[r²SCAN] tetragonal LaCuOS (100) in P4/nmm, slab thickness = 5.9 Å: conduction band minimum below the vacuum level = 2.51 eV